Compound, Symmetry, Theory, Energy of formation [eV/atom]
hexagonal NbSb2S2, P-6m2, vdW-DF-cx, -0.64
orthorhombic MgZnTiO4, Imma, r2SCAN, -2.77